CaCuO$_2$ in P2$_1$/m, at 2 GPa by r²SCAN => longest Cu bond length in the first coordination shell 1.865 angstrom, (V − V$_0$)/V$_0$ -2.337 %